When interstitial C in orthorhombic YCo₃Ga₂ [Cmmm] is calculated with r2SCAN, the single-atom carbon binding energy in the host is -0.68 eV, the ΔV_rel(C_i) is 1.7 Å3 and the ΔM_tot of the cell on adding one C atom is 0.95 Bohr magnetons.